Computed values

Within DFT-r2SCAN, tetragonal Al$_2$CoRu (P4/mmm, No. 123) (ε$_{biax}$ = -2.4% in the (001) plane) is found to have a lowest zone-centre optic mode frequency (negative when imaginary) of 196.0 1/cm.
Within PET-OMAD-S (machine-learned potential), monoclinic Ti$_8$Si$_7$Ge (P2/m, No. 10) (remark: doubtful) is found to have a lowest zone-centre optic mode frequency (negative when imaginary) of 53.00 1/cm.
cubic aluminum nitride (AlN) (F$\bar{4}$3m, No. 216) (ε$_{biax}$ = +2% in the (111) plane) was studied in MEAM (force field), where its lowest zone-centre optic mode frequency (negative when imaginary) equals 763.4 1/cm.
cubic SnPb$_3$O (Pm$\bar{3}$m, No. 221) was studied in WC, where its lowest zone-centre optic mode frequency (negative when imaginary) equals 34.42 1/cm.
tetragonal Zr$_2$CaSrO$_6$ (P4/mmm, No. 123) was studied in DFT-PBEsol, where its lowest zone-centre optic mode frequency (negative when imaginary) equals -155.2 1/cm.
indium nitride (InN) (shear strain of +1.5% between the [11$\bar{2}$0] and [0001] directions) was studied in PET-OMAD-S (machine-learned potential), where its lowest zone-centre optic mode frequency (negative when imaginary) equals 78.70 1/cm.
rhombohedral AlAgSSe (R3m, No. 160) (ε$_{biax}$ = -3% in the (0001) plane) was studied in DFT-PBE, where its lowest zone-centre optic mode frequency (negative when imaginary) equals 39.53 1/cm.
monoclinic Ti$_7$MoN$_8$ (P2/m, No. 10) was studied in GFN1-xTB (tight binding), where its lowest zone-centre optic mode frequency (negative when imaginary) equals -91.97 1/cm.
ordered InAl₀.₅Ga₀.₅S₃ (R3) was studied in MACE-MPA-0 (machine-learned potential), where its lowest zone-centre optic mode frequency (negative when imaginary) equals 56.41 1/cm.
Within DFT (LDA), BaO (P4/nmm) is found to have a lowest zone-centre optic mode frequency (negative when imaginary) of 119.1 1/cm.
Within DFT-r2SCAN, CdZn3SeTe3 (P3m1) (at 4.5 GPa) is found to have a lowest zone-centre optic mode frequency (negative when imaginary) of 22.44 1/cm.
AlB2-type vanadium diboride ((0001) in-plane biaxial strain of -3%, no out-of-plane cell relaxation) was studied in DFT-PBE, where its lowest zone-centre optic mode frequency (negative when imaginary) equals 507.3 1/cm.